## K4H3Cl in Pm-3m
HSE06+D3 results
calculated minimum direct energy gap: 4.42 eV
crystallographic density D_x: 1.63 g/cc
decomposition energy (negative if stable): 47 meV/atom

## NaPdGa intermetallic in Pnma
r²SCAN results
net magnetization: 0.0 μB per atom

## Rb4CaF6 in R-3c
r²SCAN results
average volume per atom: 20 Å³/atom

## TaMoSe3Cl in P3m1
HSE06 results
calculated energy gap: 1.0 eV

## MnInAsSe in R3m
r²SCAN results
average volume per atom: 27 Å³/atom

## Ba6AuInN2 (barium gold indium nitride) in Amm2
r²SCAN results
r.m.s. velocity on the Fermi surface: 2.49 10⁵ m/s

## CaZn2P2 (calcium zinc phosphide) in P-3m1
HSE06+D3 results
ΔE_f: -0.8 eV/atom

## BiSBr in Pnma, window: 150 450
r2SCAN+D4 results
frequency of the most intense Raman mode in the 150–450 cm⁻¹ range: 266 cm-1
dS/dΩ of the strongest Raman line within 150–450 cm⁻¹: 3304.7 10⁻⁹ per cm and steradian
combined scattering efficiency of all Raman peaks from 150 to 450 cm⁻¹ (longitudinal optical phonons omitted): 5021.5 10⁻⁹ per cm and steradian
integrated intensity of the dominant Raman line in the 150 to 450 cm⁻¹ window normalised to the sum over all lines above 50 cm⁻¹ (LO lines excluded): 32 %
frequency of the highest phonon mode at Γ without the non-analytical term correction (NAC): 288 cm-1